Calculated properties

formula  space group  system  method  mean atomic volume [Å3/atom]
GaIn5N5As  Cm  (001)-plane biaxial strain: -1%  GFN1-xTB (tight binding)  18